Calculated properties

With PBEsol, we obtain for BiRuSe in #14 (remark: without LO-TO splitting) a top optical phonon of 280 cm-1.
With rVV10, we obtain for IF₃ in #36 (pressurized to 2 GPa) (remark: without LO-TO splitting) a top optical phonon of 545 cm-1.
Calculations on MoTeS₄ in #10 (+3% (100) biaxial strain, out-of-plane dimension fixed) with rVV10 (remark: doubtful: it relaxed to a cell whose proportions differ from the given one's by over 8%; without LO-TO splitting) yield a top optical phonon of 287 cm-1.
Calculations on NiRuSrSi₂ in #119 with PET-OMat-S (machine-learned potential) (remark: without LO-TO splitting) yield a top optical phonon of 389 cm-1.
With Stillinger-Weber (force field), we obtain for ZnHg₃Se₄ in #160 (+2% (11-20) biaxial strain, out-of-plane dimension fixed) (remark: without LO-TO splitting) a top optical phonon of 298 cm-1.
Calculations on RuRh2Pd in P4/mmm with MACE-MPA-0 (machine-learned potential) (remark: without LO-TO splitting) yield a top optical phonon of 195 cm-1.
Calculations on Al₆Ga₃ZrHf₂ in #69 with HSE06 (remark: without LO-TO splitting) yield a top optical phonon of 336 cm-1.
With PBEsol, we obtain for Cu2CdSiSeTe3 in Cm (remark: without LO-TO splitting) a top optical phonon of 365 cm-1.
Calculations on AuPtIrTi in #47 with r2SCAN (remark: without LO-TO splitting) yield a top optical phonon of 201 cm-1.
With SevenNet-0 (machine-learned potential), we obtain for GaFeMg in #107 (remark: not the ground state; without LO-TO splitting) a top optical phonon of 311 cm-1.
Calculations on Ga₃PSb₂ in #119 (pressurized to 0.5 GPa) with PBEsol (remark: without LO-TO splitting) yield a top optical phonon of 319 cm-1.
With PBEsol, we obtain for BaNa₄As₂ in #166 (remark: without LO-TO splitting) a top optical phonon of 215 cm-1.